First-principles data

Q: What does HSE06+D3 give for SiTe in Cmc2$_{1}$ (temperature: 300)?
A: The largest principal value of the lattice thermal conductivity tensor at 300 K (HSE06, phonon BTE) is 13.67 W/(m K), the directionally averaged lattice thermal conductivity κ$_{L}$ of the isotopically pure crystal at 300 K from the HSE06 phonon BTE is 9.64 W/(m K), the four-phonon scattering rate normalized to the total rate for heat-carrying phonons at 300 K (BTE at the HSE06 level) is 10.7 %, the MFP below which phonons contribute 50% of κ$_{lat}$ at 300 K (HSE06, BTE) is 23.3 nm, the HSE06 lattice thermal conductivity in the a direction at 300 K from the phonon BTE is 11.49 W/(m K) and the HSE06-BTE κ$_{l}$ ∥ b at 300 K is 2.05 W/(m K).

Task: estimate the HSE06 result for WZ InP.
Answer: largest principal value of the lattice thermal conductivity tensor at 300 K (HSE06, phonon BTE) 70.85 W/(m K) and relative increase in HSE06 κ$_{ph}$ at T = 300 K with all elements monoisotopic 0.69 %

Q: What does HSE06 give for HgSnB$_{2}$O$_{6}$ in R$\bar{3}$?
A: The largest principal value of the lattice thermal conductivity tensor at 300 K (HSE06, phonon BTE) is 6.89 W/(m K).

Q: What does HSE06 give for ferroelectric LiTaO3 in R3c (temperature: 300)?
A: The largest principal value of the lattice thermal conductivity tensor at 300 K (HSE06, phonon BTE) is 7.25 W/(m K), the directionally averaged lattice thermal conductivity κ$_{L}$ of the isotopically pure crystal at 300 K from the HSE06 phonon BTE is 5.97 W/(m K), the four-phonon scattering rate normalized to the total rate for heat-carrying phonons at 300 K (BTE at the HSE06 level) is 8.0 %, the MFP below which phonons contribute 50% of κ$_{lat}$ at 300 K (HSE06, BTE) is 17.3 nm, the HSE06 lattice thermal conductivity in the a direction at 300 K from the phonon BTE is 5.31 W/(m K) and the HSE06-BTE κ$_{l}$ ∥ b at 300 K is 5.31 W/(m K).
In experiments on LiTaO3 (R3c), the thermal conductivity is 4.4 W/(m K) (trigonal).